Simulation summary

TASK gives C_O near the interface of an a-SiO2 layer on a-InGaZnO4 (model #2) (4.0 Å into the a-InGaZnO4 from interface 1) (remark: one site in one model; a metastable level in HSE06; includes a wider rearrangement of the stack; an unsure charge correction; the same calculation in HSE06 missed its lab check) a transition level above valence band of amorphous InGaZnO4 (+3/+2) of 1.11 eV.
r2SCAN+rVV10 gives one W atom on free-standing monolayer 1H-MoS2 with one S vacancy in the upper face (where it lands from below) a Bader charge of W of 1.17 e, a Hirshfeld moment of W of 0.00 μB, a net spin moment of 0 μB, a shortest W-Mo distance of 2.20 Å and a shortest W-S distance of 2.27 Å.
HSE06 on r2SCAN geometries predicts that an O atom (bonded to 2 In and 1 Zn; 3.91 Å from the defect) at interstitial H (charge -1; as a hydroxyl; nearest metals Zn at 2.4 Å, Zn at 2.5 Å, In at 2.7 Å, In at 2.8 Å and Ga at 3.2 Å) in amorphous InGaZnO4 generated with a cooling rate of 270 K/ps (remark: such values missed their lab check; a learned potential made the glass; metals trap two of the electrons, and in HSE06 such forms are almost never as stable as charge +1) has a quadrupole coupling C_Q of ¹⁷O of 4.08 MHz.
PBE0-D3(BJ) predicts that gaseous ReO3(NEt2) has a Re-O distance (centre to ligand) of 1.700 Å, a Re-N distance (centre to ligand) of 1.889 Å, an intrinsic atomic orbital charge on the central Re of 2.01 e and a Bader charge on the central Re of 2.85 e.
r2SCAN-D4//ωB97X-D3(BJ) predicts that the gas-phase electron-impact dissociative ionization CF3CF2CH3 + e⁻ → F⁺ + CH3CF2CF2 + 2e⁻ (parent molecule: 1,1,1,2,2-pentafluoropropane) has a thermochemical threshold energy at 0 K of 22.76 eV.
r2SCAN-D4//ωB97X-D3(BJ) predicts that the post-reactive complex for NbF5 + SiH2Cl2 → NbClF4 + SiH2ClF (ligand exchange, gas phase) (singlet spin state) (remark: not checked against measurements) has an enthalpy at 298 K relative to the separated reactants of -43.6 kJ/mol.
PBEsol gives Pca2₁ Hf0.5Zr0.5O2 with 6.25% Ni on cation sites, compensated by vacancies on 3.12% of O sites (zero stress, single Hf15Zr15Ni2O62 SQS, homogeneous polarization switching via Pbcm, O ions crossing the cation planes) (remark: not checked against measurements) a switching barrier of 161.9 meV per formula unit, an energy of the reversed state relative to the start, with the dopants left in place of 25.1 meV per formula unit and a spontaneous polarization (half the charge switched along c) of 69.7 μC/cm².
optB88-vdW//rev-vdW-DF2 predicts that the reaction CHCHCHCHCHCC* + O* → CCHCHCHCHCC* + OH* on the Mo(110) surface (remark: not checked against measurements) has a reaction energy (each species adsorbed separately) of 0.77 eV.
r2SCAN-D4/SMD//B3LYP-D4 predicts that splitting of Si(OH)F2–CH3 (a cluster mimicking low-k organosilica) at the Si–C bond by OH⁻ under aqueous conditions (with 3 extra explicit water molecules and 1 M etchant, via an associative route) (remark: this method missed its lab check; the change with temperature is unreliable) has a log10 of the Eyring rate per bond in s⁻¹ (80 °C, 1 mol/L of etchant) of -7.0.
r2SCAN predicts that fluorine at an interstitial site in cubic RhAl (space group Pm-3m) (most stable position, F coordination: 2 Al, F source: F2(g)) (remark: not checked against measurements) has a solution energy (without zero-point energy) of 0.85 eV and a solution energy (with zero-point energy) of 0.88 eV.
r2SCAN+rVV10 gives cobalt at an interstitial site in rhombohedral MoS2 (remark: a lower state may be missing) a unpaired electrons (charge +1) of 2, a unpaired electrons (charge 0) of 1, a unpaired electrons (charge -1) of 0.0, a local moment on the Co atom (charge +1, in its PAW sphere) of 1.70 μB and a local moment on the Co atom (charge 0, in its PAW sphere) of 0.85 μB.
r2SCAN+rVV10 predicts that SiMe3Cl adsorbed on Ge(100)-(2×1), with one OH and one H on each dimer, and every OH on the same side of the row (molecular adsorbate, areal density 0.78 nm⁻²) (remark: at best metastable, as a reacted form is lower in r2SCAN+rVV10) has a deformation energy of the surface of 0.08 eV, a deformation energy of the adsorbate of 0.02 eV, an interaction energy of the deformed adsorbate and surface of -0.63 eV and a nonlocal dispersion term of the adsorption energy of -0.32 eV.
r2SCAN on r2SCAN+rVV10 geometries predicts that a P atom (bonded to 3 O and C) of intact adsorbed BuPO3H2 on dried non-crystalline SiO2 with strained, surface-exposed Si and free OH at an areal density of 1.4 nm⁻² (adsorption density 0.69 nm⁻²) (remark: one small patch, and a learned potential made the glass; the surface is metastable, as it has a lower form; at best metastable, as a reacted form is lower) has a Bader charge of P (ground state) of 3.47 e, a Bader charge of P (with the core hole, counting its charge) of 2.74 e and an adsorbate's gain of Bader electrons with the core hole (which overstates the charge transfer) of 0.12.
r2SCAN+rVV10 on rescaled rev-vdW-DF2 geometries predicts that diffusion of subsurface H toward the Sc-terminated ScSi(010) surface (axes c < a < b, 1.7 H atoms/nm², from its most stable site 2.15 to 4.3 Å deep to that up to 2.15 Å deep) (remark: not checked against measurements; run without spin, though it may be magnetic) has an overall barrier (without zero-point energy) of 0.96 eV.
r2SCAN+rVV10 predicts that the reaction O-InMe2* + H2O → O-InMe(OH)* + CH4 (co-reactant's ligand exchange; following O-H* + InMe3 → O-InMe2* + CH4; the grafted In is bonded to one O and one OH of the surface) on hydroxylated rutile SnO2(110) with 4.7 terminal OH and 4.7 bridging OH per nm² (1.29 nm² supercell) (remark: sensitive to the slab's thickness) has a zero-point correction to the activation barrier (from the adsorbed state) of -0.14 eV, a zero-point correction to the transition-state energy (relative to the separated reactants) of -0.04 eV, a zero-point correction to the adsorption energy before reaction of 0.10 eV and a zero-point correction to the reaction energy (from the separated reactants to the separated products) of 0.02 eV.
r2SCAN gives arsenic at the silicon position in beta-Si3N4 (space group P6_3/m) (in the q = -3 charge state) (remark: such values missed their lab check; the frozen core may make Si's shifts 10 to 20% too large) an initial-state Si 2p binding-energy shift from the perfect crystal (one atom 2.6 Å from the defect's centre) of -1.83 eV, an initial-state Si 2p binding-energy shift from the perfect crystal (mean over 2 atoms 2.8 Å from the defect's centre) of -1.49 eV, an initial-state Si 2p binding-energy shift from the perfect crystal (one atom 2.9 Å from the defect's centre) of -1.68 eV, an initial-state Si 2p binding-energy shift from the perfect crystal (one atom 3.0 Å from the defect's centre) of -2.20 eV, an initial-state Si 2p binding-energy shift from the perfect crystal (one atom 3.2 Å from the defect's centre) of -2.23 eV and an initial-state Si 2p binding-energy shift from the perfect crystal (one atom 3.7 Å from the defect's centre) of -2.27 eV.
rev-vdW-DF2 predicts that Ru(PF3)5* → Ru(PF3)4* + PF3* on Ru(0001) precovered with 3.8 N atoms/nm² (supercell area of 1.59 nm²) (remark: this method puts whole depositions too far uphill; an adsorbed state may be short-lived) has a reaction energy (each species adsorbed separately) of -2.09 eV.
r2SCAN + SOC + Boltzmann transport with a constant mean free path predicts that tetragonal Hf3Si2 (space group P4/mbm) (geometry optimized at the r²SCAN level) (remark: the same calculation in r2SCAN missed its lab check; a component's sign depends on the scattering that is assumed) has an ordinary weak-field Hall coefficient at 295 K (negative if electron-like) (field along a) of 0.974 ×10⁻¹⁰ m³/C, an ordinary weak-field Hall coefficient at 295 K (negative if electron-like) (field along c) of 1.64 ×10⁻¹⁰ m³/C and an ordinary weak-field Hall coefficient at 295 K (negative if electron-like) (averaged over directions) of 1.20 ×10⁻¹⁰ m³/C.
B2GP-PLYP-D3(BJ)//ωB97X-D3(BJ) predicts that the gas-phase dissociative electron attachment e⁻ + Cu(CO)2 → Cu(CO)⁻ (as loosely held pieces) + CO (remark: not checked against measurements; a ground state's spin is unsure) has a thermochemical threshold energy at 0 K of 0.56 eV.
rev-vdW-DF2 on r2SCAN+rVV10 geometries gives the reaction Si-H + HCl → Si-Cl + H2 of one molecule with one Si-H bond in a-SiC:H with 42 at.% H (modeled as Si40C44H60) (single representative bond, r = 1.48 Å, attacked Si: r(Si-H) = 1.48 Å, r(Si-C) = 1.92/1.93/2.03 Å, leaving H: bound to 1 Si) (remark: barely checked against measurements; the glass is a bond-switching model; probably about 0.2 eV too low, to judge by coupled cluster on molecules) a transition-state energy (relative to the free gas and the empty glass) of 1.68 eV and an activation barrier (from the molecule's lowest state beside the bond) of 1.34 eV.
ωB97X-D3(BJ) predicts that the gas-phase reaction Hf(CH3O)(MeCp)2(CH3) + B(OH)(OSiH3)2 → Hf(OB(OSiH3)2)(MeCp)2(CH3) + CH3OH (second reactant: a molecular model of boron's hydroxyl; surface modeled: silica) has a Hf-O distance (new bond in the first product) of 1.99 Å, a Hf-O Mayer bond order (new bond in the first product) of 0.86, a Hirshfeld charge on the Hf in the first product of 0.58 e, a H-O distance (new bond in the second product) of 0.96 Å and a H-O Mayer bond order (new bond in the second product) of 0.98.
r2SCAN-D4/SMD//B3LYP-D4 with no outer waters gives the aqueous equilibrium [MoO3(OH)]⁻ + C2H4O3 ⇌ [MoO2(C2H2O3)(OH)(H2O)]⁻ (ligand, in any protonation state: glycolate) (remark: not checked against measurements, and ωB97M-V/SMD's mean absolute error on binding constants is 8.1 log units) a log10 of the equilibrium constant at 25 °C of 3.0.
HSE06 gives O_ad on the Se-terminated surface of free-standing monolayer MoSSe (Janus 2H) (remark: not checked against measurements) a binding energy of the free neutral atom to the sheet (positive if bound) of 2.15 eV.
r2SCAN ΔSCF on r2SCAN+rVV10 geometries gives a surface Si atom (bonded to 4 Ni and Si, and to O of the adsorbate; 0.1 Å above the adsorbate-free surface's top heavy atom) beside intact adsorbed HCOOH on bare NiSi (010) substrate (Pnma axes, b < a, c) (adsorption density 0.89 nm⁻²) (remark: its lab check passed, but had no case like this; the thin slab distorts; the surface is metastable, as it has a lower form) a core-level Si 2p3/2 binding energy (from the Fermi level, calibrated to one measured line) of 99.88 eV, a core-level Si 2p3/2 binding-energy shift (relative to the substrate's own line) of 0.32 eV, an initial-state part of the Si 2p3/2 shift (relative to the substrate's own line) of 0.09 eV and a final-state (screening) part of the Si 2p3/2 shift (relative to the substrate's own line) of 0.23 eV.
r2SCAN+rVV10//rev-vdW-DF2 predicts that Co(CO) adsorbed on the Si-terminated CoSi2(111) surface (remark: the same calculation in rev-vdW-DF2 missed its lab check) has a formation energy (against Co(s), CH4(g), H2O(g) and H2(g)) of 0.84 eV.
RPBE gives titanium at the silicon position in cubic RuSi (space group Pm-3m) (remark: not checked against measurements) a formation energy relative to that of Ti's most stable site (extreme Ru-rich limit, where a native defect costs no energy) of 0.00 eV, a formation energy relative to that of Ti's most stable site (extreme Si-rich limit, where a native defect costs no energy) of 0.51 eV and a formation energy relative to that of Ti's most stable site (chemical potentials midway between their two extremes) of 0.00 eV.
HSE06 predicts that palladium at an interstitial site in 3C-SiC (ground-state configuration along the migration path) (remark: a rival form or path lies close; not checked against measurements) has a relaxation volume (charge 0) of 17.4 Å³.
rev-vdW-DF2 gives an ordered monolayer of the alkyne C14H26 (R-C≡CH → RCC* + ½ H2, R = dodecyl) on bare TiN(100) (3.74 molecules per nm², 1 per cell) (remark: this kind of calculation missed its lab check; such tilts were far too large) a tilt of the tails from the surface normal of 49 degrees.
ωB97M-V//ωB97X-D3(BJ) gives the gas-phase dissociative ionization e⁻ + IrMe(CO)2 → Ir(CO)2 + CH3⁺ + 2 e⁻ (remark: not checked against measurements) a thermochemical threshold energy at 0 K of 11.98 eV.
r2SCAN+rVV10 gives an adsorbed platinum cluster of 6 atoms on clean MgO(100) (before reaction with the surface) (remark: this method missed its lab check; the program warned about an electronic state; the flat form isn't level) an energy of the heaped or upright form less the flat-lying form of -1.99 eV.
ωB97M-V//ωB97X-D3(BJ) predicts that the gas-phase dissociation isoprene → CH3CCH2 + C2H3 (parent molecule: 2-methyl-1,3-butadiene) (remark: not checked against measurements) has a bond dissociation energy at 0 K of 4.78 eV.
ωB97M-V//PBE0-D3(BJ) gives the gas-phase reaction IrCl(cod) + NH3 → Ir(NH2)(cod) + HCl (cod: 1,5-cyclooctadiene) (remark: not checked against measurements; a species has a lower, rearranged form) a reaction enthalpy at 298 K of 112.3 kJ/mol, a Gibbs energy of reaction at 298 K and 1 bar of 113 kJ/mol, a Gibbs energy of reaction at 500 K and 1 bar of 113 kJ/mol and a Gibbs energy of reaction at 700 K and 1 bar of 112 kJ/mol.